First-principles data

1. monoclinic CsCuHfTe₃ in P2₁/m, No. 11, temperature: 600, bands: hse06: Boltzmann transport at a constant relaxation time (r2SCAN's bands fitted to HSE06's, with spin-orbit coupling) Seebeck coefficient S at 600 K and zero doping 45 uV/K
2. Ba3Bi4 in Fdd2, temperature: 600, bands: hse06: Boltzmann transport at a constant relaxation time (r2SCAN's bands fitted to HSE06's, with spin-orbit coupling) Seebeck coefficient S at 600 K and zero doping -59 uV/K
3. tetragonal ZnPbP₈ in P4/nmm, No. 129, temperature: 600: a constant relaxation time in r2SCAN with spin-orbit coupling Seebeck coefficient S at 600 K and zero doping -64 uV/K
4. tetragonal Tl₉BiTe₆ in I4/m, No. 87, temperature: 600, bands: hse06: Boltzmann transport at a constant relaxation time (r2SCAN's bands fitted to HSE06's, with spin-orbit coupling) Seebeck coefficient S at 600 K and zero doping -70 uV/K
5. Au2SbAsTe2 in P21/c, temperature: 600, bands: hse06: Boltzmann transport at a constant relaxation time (r2SCAN's bands fitted to HSE06's, with spin-orbit coupling) Seebeck coefficient S at 600 K and zero doping -128 uV/K
6. pyrite-type NiAs₂, temperature: 600, bands: hse06: Boltzmann transport at a constant relaxation time (r2SCAN's bands fitted to HSE06's, with spin-orbit coupling) Seebeck coefficient S at 600 K and zero doping 49 uV/K
7. triclinic Pb₇Bi₄Te₁₁Se₂ in P-1, No. 2, temperature: 600, bands: hse06: Boltzmann transport at a constant relaxation time (r2SCAN's bands fitted to HSE06's, with spin-orbit coupling) Seebeck coefficient S at 600 K and zero doping -282 uV/K
8. hexagonal Sc₂WB₆ in P6/mmm, No. 191: Boltzmann transport at a constant relaxation time (r2SCAN's bands fitted to HSE06's, with spin-orbit coupling) Seebeck coefficient S at 600 K and zero doping -8 uV/K, electron m*_cond at n = 10²⁰ cm⁻³ and 600 K 0.19 mₑ, thermopower at 600 K for electron doping of 10²⁰ cm⁻³ within the constant scattering time approximation -9 uV/K, conductivity effective mass at a hole concentration of 10²⁰ cm⁻³ and 600 K 0.41 mₑ, CRTA Seebeck coefficient α at a p-type carrier density of 10²⁰ cm⁻³ and 600 K -7 uV/K, Fermi surface complexity factor at 600 K for an electron concentration of 10²⁰ cm⁻³ 8.6
9. tetragonal CdSb₂ in I4₁22, No. 98, temperature: 600, bands: hse06: Boltzmann transport at a constant relaxation time (r2SCAN's bands fitted to HSE06's, with spin-orbit coupling) Seebeck coefficient S at 600 K and zero doping -133 uV/K
10. cubic OsTe₂ in Pa-3, No. 205, temperature: 600, bands: hse06: Boltzmann transport at a constant relaxation time (r2SCAN's bands fitted to HSE06's, with spin-orbit coupling) Seebeck coefficient S at 600 K and zero doping -199 uV/K